Simulation summary

| crystal | case | method | remark | isotropic hyperfine parameter a for ²⁷Al [MHz] | axial part b of the aluminum-27 hyperfine interaction (A∥ = A_iso + 2b) [MHz] |
|---|---|---|---|---|---|
| wurtzite aluminum nitride | substitutional Si on the Al site paired with substitutional Zr on the Al site, charge 0, spin 1, about C1 symmetry, nucleus: Al with 4 N at 1.83 to 1.90 Å, 3.21 Å from the atom with the most spin | r²SCAN on HSE06 geometries | the isotropic part lacks core polarization | 16.1 | 0.81 |
| alpha-aluminum oxide | substitutional Ga on the Al site paired with substitutional Y on the Al site, charge +1, spin 1/2, about C1 symmetry, nucleus: Al with 6 O at 1.84 to 1.98 Å, 1.87 Å from the atom with the most spin | PBEsol on HSE06 geometries | the isotropic part lacks core polarization | -13.8 | 0.53 |